Computed values

[RPBE] Th at the Ir(111)/3C-SiC(111) coincidence interface with Si-terminated SiC, areal solute density 1/0.77 nm⁻², commensurate 4:3 surface cells, θ = 30°, ε(SiC) = 1.9%, 1.9% (remark: the same calculation in r2SCAN missed its lab check; an idealized interface, with no sites tried inside the SiC; the conductor would break within itself first; includes a transfer of charge that parted faces wouldn't have): Rice-Wang change in the work of separation per solute atom (negative if embrittling) (solute on the SiC fracture surface) = 0.34 eV
[r2SCAN+rVV10 with HSE06 band edges] zinc-blende indium arsenide, Bi(In), at the chemical-potential limit giving the lowest formation energy, Δμ(Bi) = 0 eV, Δμ(In) = -0.64 eV (elemental references) (remark: a lower state may be missing; not checked against measurements): formation energy with Fermi level at valence band top (charge +2) = 0.60 eV, formation energy with Fermi level at valence band top (charge +1) = 0.66 eV, formation energy with Fermi level in mid gap = 0.87 eV
[LAK + Boltzmann transport with a constant mean free path] antifluorite dirhodium phosphide, at the r2SCAN equilibrium geometry (remark: the same calculation in r2SCAN missed its lab check): ordinary weak-field Hall coefficient at 295 K (negative if electron-like) = 2.46 ×10⁻¹⁰ m³/C
[transition-state theory on r2SCAN+rVV10] O-terminated TiN(111) with 1 ML O on the sites of the next N layer and H on 1/3 of the O atoms, H2 adsorbed, 0.93 nm² periodic slab model (remark: not checked against measurements): log10 of the prefactor of molecular desorption in s⁻¹ (250 °C) = 12.7, log10 of the rate constant of molecular desorption in s⁻¹ (150 °C) = 12.8, log10 of the rate constant of molecular desorption in s⁻¹ (250 °C) = 12.8, log10 of the rate constant of molecular desorption in s⁻¹ (350 °C) = 12.8, log10 of the rate constant of molecular desorption in s⁻¹ (450 °C) = 12.7
[HSE06 ΔSCF on r2SCAN geometries] a-In-Zn-O (cation ratio In:Zn = 1:1), Zn atom (neighbours O at 1.96, 1.97 and 2.01 Å; H at 1.75 Å; nearest metal Zn at 2.74 Å; 1.75 Å from the defect) at an O vacancy holding one H (charge +1; as H on metal; the missing O was bonded to 1 In and 3 Zn; nearest metals Zn at 1.9 Å, Zn at 2.0 Å, Zn at 2.2 Å, In at 2.4 Å and Zn at 3.0 Å) (remark: not checked against measurements; a learned potential made the glass; without the cell's charged background, about 0.2 eV higher per unit of positive charge): core-level Zn 2p binding-energy shift (relative to its element's mean in the defect-free film) = 0.47 eV
[r2SCAN ΔSCF on r2SCAN+rVV10 geometries] hydroxylated wurtzite ZnO(0001), with 5.6 bridging OH per nm², O atom (bonded to Mo) of intact adsorbed MoO2Cl2, coverage 0.92 per nm² (remark: not checked against measurements; the slab has an unscreened polarization field; partly dissociated, with a bond stretched by over 18%; a bond of the surface opens): initial-state part of the O 1s shift (relative to O bonded to Mo in gaseous MoO2Cl2) = -2.66 eV
[a collision-limit estimate on PBE0-D3(BJ)] gas-phase reaction Li(dmap) → Li + dmap, dmap: 1-dimethylamino-2-propoxo (remark: not checked against measurements): log10 of an upper bound on the high-pressure rate constant in s⁻¹ (200 °C) = -25.2, log10 of an upper bound on the high-pressure rate constant in s⁻¹ (300 °C) = -17.8, log10 of an upper bound on the high-pressure rate constant in s⁻¹ (400 °C) = -12.6
[RPBE-D3//r2SCAN+rVV10] Mo(CO)6 adsorbed on amorphous SiO2 with 4.1 F per nm², coverage 0.69 per nm², intact (remark: not checked against measurements; one small patch, and a learned potential made the glass; the surface is metastable, as it has a lower form): adsorption energy (negative if bound) = -0.57 eV
[harmonic transition-state theory on RPBE//rev-vdW-DF2] bond scission of adsorbed CH3CHCH2 that gives CH2CHCH2* and H* on nickel (111): log10 of the forward rate constant in s⁻¹ (200 °C) = 7.8, log10 of the forward rate constant in s⁻¹ (300 °C) = 8.7, log10 of the forward rate constant in s⁻¹ (400 °C) = 9.4, log10 of the backward rate constant in s⁻¹ (300 °C, per site at unit coverages) = 8.5, log10 of the reaction probability per collision from the gas (300 °C) = -8.4
[vdW-DF2] Me3Al on the unpassivated Ru(10-10) surface, coverage 1.09 per nm², reacted: split into AlCH3 (on Ru) and 2 × CH3 (on Ru), 2 Al-C bonds opened (remark: the same calculation in r2SCAN+rVV10 missed its lab check; counts from the monomer, though the vapour can be largely dimers; other products may be lower): reactive adsorption energy from the gas (negative if exothermic) = -2.08 eV
[PBEsol (partly with r2SCAN force constants) + T-matrix and Boltzmann transport] diamond cubic Si (Fd-3m), Al on Si's site, charge -1, no free-carrier scattering, 1e20 defects/cm³ (remark: the same calculation in r2SCAN missed its lab check on dopants that give free carriers): mean phonon-defect scattering rate from the mass change alone (1 THz) = 5e-05 ns⁻¹, mean phonon-defect scattering rate from the mass change alone (1.5 THz) = 0.00028 ns⁻¹, mean phonon-defect scattering rate from the mass change alone (2 THz) = 0.0010 ns⁻¹, mean phonon-defect scattering rate from the mass change alone (3 THz) = 0.013 ns⁻¹, mean phonon-defect scattering rate from the mass change alone (4 THz) = 0.072 ns⁻¹, mean phonon-defect scattering rate from the mass change alone (6 THz) = 0.096 ns⁻¹
[LAK + a wind-force scattering model] CuAl (C2/m), hop of a host Cu atom into an adjacent Cu vacancy, initial site Cu 2a, final site Cu 4i (dNN = 2.49 Å, to Al), jump distance 2.54 Å, jump vector [0.11, 0, -0.23] in crystal coordinates, unit cell with β = 125° (remark: the same calculation in r2SCAN missed its lab check): electron-wind coefficient K, the wind's effective charge times the resistivity (negative if pushed along the electron flow) (current along the jump) = -106 μΩ cm
[PBE0-D3(BJ)] gas-phase reaction GaCl3(NHMe2) → GaCl3 + HNMe2 (remark: this method missed its lab check): bond dissociation enthalpy at 298 K = 154.3 kJ/mol, reaction entropy at 298 K and 1 bar = 164 J/(mol K)
[detailed balance with unit sticking on optB88-vdW//rev-vdW-DF2] cyclo[CH(SiCl3)CHCHCHCH] adsorbed on Si-terminated ZrSi2(021) (axes c < a < b) (remark: the same calculation in rev-vdW-DF2 missed its lab check on binding energies): log10 of the desorption rate constant in s⁻¹ (200 °C) = 3.5, log10 of the desorption rate constant in s⁻¹ (300 °C) = 6.2, log10 of the desorption rate constant in s⁻¹ (400 °C) = 8.0
[transition-state theory on r2SCAN+rVV10] hydroxyl-terminated α-Al2O3(0001), 15.3 bridging OH per nm², reaction O-H* + O-Si(OEt)3* → (O)2Si(OEt)2* + EtOH (later ligand exchange; following O-H* + Si(OEt)4 → O-Si(OEt)3* + EtOH; the grafted Si is bonded to one O of the surface), 1.37 nm² simulation cell (remark: this method missed its lab check on barriers): log10 of the rate constant of crossing the barrier in s⁻¹ (100 °C) = -2.5, log10 of the rate constant of crossing the barrier in s⁻¹ (200 °C) = 0.6, log10 of the rate constant of crossing the barrier in s⁻¹ (300 °C) = 2.6, log10 of the rate constant of crossing the barrier in s⁻¹ (400 °C) = 4.0
[a mean-field microkinetic model on r2SCAN+rVV10//rev-vdW-DF2 (worse than guessing on published processes)] thermal ALD of Mo on Mo(110) from MoCl5, then SiH4, doses: 10 Pa for 2 s then 100 Pa for 10 s, with 5 s purges (remark: this model missed its lab check; some by-products' volatility is assumed): lowest temperature of the ALD window (scanned from 50 to 400 °C) = 75 °C, highest temperature of the ALD window (scanned from 50 to 400 °C) = 400 °C
[HISS] N occupying the oxygen site in amorphous 4:2:3 In-Ga-Zn oxide, on O site, pre-defect bond distances to Ga/Zn/In = 1.85/1.87/2.14 Å (remark: a learned potential made the glass; not checked against measurements, and a related check on crystals missed; a single hole may be bound too weakly; one site in one model): effective correlation energy U = 0.65 eV
[r²SCAN] 4H-silicon carbide (P6_3mc), F(C)–B(C) center, 4H polytype, charge state +2, point group Cs: mean distance from B to 3 Si neighbours (for the defect's B) = 1.887 Å, bond length F-Si (at the defect) = 1.825 Å, net spin moment = 0 μB
[HSE] P21/c HfO2 co-doped with 12.5% La and 6.25% Ge on the cation sublattice, charge-compensated by vacancies on 3.12% of O sites, zero stress, one Hf26La4Ge2O62 special quasirandom structure (SQS) (remark: not checked against measurements; the monoclinic phase is strongly distorted): calculated band gap (counting any defect levels) = 5.25 eV
[transition-state theory on r2SCAN+rVV10] amorphous HfO2 with 6.7 OH per nm², tricarbonyl(trimethylenemethane)ruthenium adsorbed on a full inhibitor layer of trimethoxy(propyl)silane (bound by Si(nPr)(OMe)3 + H* → SiC5H13O2* + CH4O; 2.5 per nm²), less one molecule per cell,, 1.19 nm² cell (remark: not checked against measurements; one patch of a glass that a learned potential made; with estimated vibrations): Arrhenius activation energy of molecular desorption (250 °C) = 0.59 eV, log10 of the prefactor of molecular desorption in s⁻¹ (250 °C) = 17.6, log10 of the rate constant of molecular desorption in s⁻¹ (150 °C) = 10.5, log10 of the rate constant of molecular desorption in s⁻¹ (250 °C) = 11.9, log10 of the rate constant of molecular desorption in s⁻¹ (350 °C) = 12.8
[PBEsol ΔSCF on r2SCAN+rVV10 geometries] hydroxyl-terminated MgO(111) with 13.1 bridging OH groups per square nanometer, N atom (in C6H18HfN3; bonded to 2 C and Hf; accepting an H bond from O; one of 3 alike) of the adsorbed product of the step O-H* + Hf(NMe2)4 → O-Hf(NMe2)3* + HNMe2, adsorbed at a surface density of 1.09 × 10¹⁴ per cm² (remark: its lab check passed, but had no case like this; the product may have lower forms): core-level N 1s binding energy (from the vacuum level of the adsorbate-free surface, calibrated to one measured line) = 400.50 eV
[LAK on r2SCAN geometries] a-Ga-Zn-O (cation ratio Ga:Zn = 2:1), Ga atom (bonded to 4 O and 1 H; to 4 O without the defect; 1.86 Å from the defect) at interstitial H (charge -1; as H on metal; nearest metals Ga at 1.6 Å, Ga at 1.9 Å, Ga at 2.6 Å, Zn at 2.7 Å and Zn at 3.2 Å) (remark: such values missed their lab check; a learned potential made the glass; usually not the lowest form at this charge; the sign means little, as η is near 1): quadrupole coupling C_Q of ⁷¹Ga = 26.9 MHz
[LDA] SnS-structured SnS in the monolayer limit, +2% strain in the AC direction, ZZ lattice constant fixed, relaxed from a polar geometry (remark: not checked against measurements): lattice constant along the armchair axis = 4.108 Å, lattice constant along the zigzag axis = 4.001 Å, thickness between its outer atomic planes = 2.83 Å, polar displacement of the metals along the armchair axis = 0.199 Å, in-plane 2D polarization = 190 pC/m, effective charge of a metal atom over its polar displacement = 4.9 e
[LDA] lithium- and phosphorus-codoped wurtzite AlN, with 12.5% and 12.5% of cation sites occupied, respectively, zero stress, one Al36Li6P6N48 special quasirandom structure (SQS) (remark: the same calculation in HSE06 missed its lab check): calculated band gap (counting any defect levels) = 0.72 eV
[PBEsol at r2SCAN's lattice] β-gallium oxide (C2/m), H(i)–Vac(Ga) center, charge -2, at a 4-fold site of Ga, 4-fold site of Ga and a 4-fold site of Ga, C1 symmetry, local vibrational mode: the 2nd highest of 2, a bend or wag of H across its bond to O: harmonic wavenumber = 879 cm-1
[RPBE on r2SCAN+rVV10 geometries] shorted metal-ferroelectric-metal structure of Pca2_1 Hf0.5Zr0.5O2(111) with Ru(0001) as top and bottom electrodes, 6 cation planes thick, ordered alloy, hcp Ru strained to fit the film, abrupt single-domain model, polarization counted from cubic fluorite, with 1/2 O added and 1/2 H added for each outermost cation at its top interface, polarized away from the top interface (remark: not checked against measurements): shift of the top interface's electron barrier from the stoichiometric interface's = 0.46 eV
[RPBE//r2SCAN+rVV10] α-AlF3(01-12) with one added AlF3 unit, ligand transfer F* + GaCl3 → Cl* + GaFCl2, which hands Cl to the added Al atom (originally bonded to 5 F), 1.92 nm² cell (remark: not checked against measurements): adsorption energy before reaction (negative if bound) = -0.42 eV, reaction energy (from the separated reactants to the separated products) = 0.63 eV, reaction energy (from the separated reactants to the adsorbed products, before desorption) = 0.26 eV, desorption energy of the gaseous product = 0.37 eV
[RPBE//r2SCAN+rVV10] amorphous Si3N4 with 4.3 NH2 and 4.3 NH per nm², etch step (*N)2(*NH)SiF + H2O(g) → (*N)(*NH)SiF(OH) + *NH (H2O breaking the Si-N back bond (to *N)), at the Si that starts bonded to F at 1.61, N at 1.70, N at 1.78 and N at 1.82 Å, whose 1.82 Å bond breaks, 1.16 nm² cell (remark: not checked against measurements; one patch of a glass that a learned potential made; one site of one small amorphous model; the surface is metastable, as it has a lower form): adsorption energy before reaction (negative if bound) = -0.34 eV
[scalar-relativistic Hartree-Fock] isolated neutral Si–Ar atom pair, state: lowest found, energy reference: free atoms (remark: not checked against measurements): interaction energy (2.8 Å apart) = 0.201 eV
[ωB97M-V/SMD//B3LYP-D4] the third transition state in the aqueous cleavage of the Si-O bond of SiF3-OSi(OH)F2 (a cluster model of SiO2) by HF, 3 further explicit waters, etchant at 1 mol/L, associative path; at this point: H transfer: Si-O Wiberg bond order (bond to the leaving group) = 0.41, intrinsic atomic orbital charge on the central Si = 2.00 e, intrinsic atomic orbital charge on the leaving O = -0.92 e
[r2SCAN+rVV10] wurtzite Al0.83Sc0.17N with Lu on 12.5% of the cation sites, stress-free, one quasi-random Al34Sc8Lu6N48 cell, single domain (remark: not checked against measurements): elastic constant C11 = 306 GPa, elastic constant C12 = 150 GPa, elastic constant C13 = 130 GPa, elastic constant C33 = 229 GPa, elastic constant C44 = 101 GPa
[RPBE//r2SCAN+rVV10] Cl-covered Ge(001)-2×1, neutral As atom on Ge's site, 1.28 nm² cell (remark: r2SCAN+rVV10 missed its lab check): segregation energy from the ninth atomic layer to the sixth atomic layer (negative if favourable) = -0.10 eV, segregation energy from the ninth atomic layer to the top atomic layer, with that site's Cl gone to the gas as ½ Cl2 (negative if favourable) = 0.20 eV